Computed values

Within DFT-r2SCAN, Fe4Zr3Hf (P4/mmm) is found to have a maximum spin wave speed c_max of 69 km s⁻¹.
Ba3CoMn2O9 (C2/m) was studied in DFT-r2SCAN, where its maximum spin wave speed c_max equals 18 km s⁻¹.
Within DFT-r2SCAN, TiVIn2 (P4/mmm) is found to have a maximum spin wave speed c_max of 190 km s⁻¹.
FeZnAl2 (P4/mmm) was studied in DFT-r2SCAN, where its maximum spin wave speed c_max equals 190 km s⁻¹.
Within DFT-r2SCAN, Sn2V4Nb3 (P-3m1) (remark: The state that began with all its spins parallel has moments of quite other sizes, and lies 115 meV per spin above this order in r2SCAN, which is far less than in the model. So its spins don't follow the model, and none of these values can be relied on) is found to have a maximum spin wave speed c_max of 99 km s⁻¹.
Mo5Cr4 (I4/mmm) was studied in DFT-r2SCAN (remark: The state that began with all its spins parallel has lost its moments, and lies 208 meV per spin above this order in r2SCAN, which is far less than parallel spins do in the model. So its spins don't follow the model, and none of these values can be relied on), where its maximum spin wave speed c_max equals 290 km s⁻¹.
FeSc2 (C2/m) was studied in DFT-r2SCAN, where its maximum spin wave speed c_max equals 34 km s⁻¹ and its minimum spin-wave velocity equals 16 km s⁻¹.
Within DFT-r2SCAN, Ti2RhPd (P4/mmm) is found to have a maximum spin wave speed c_max of 18 km s⁻¹.
Within DFT-r2SCAN, AuPd4V (Pmmm) is found to have a maximum spin wave speed c_max of 92 km s⁻¹.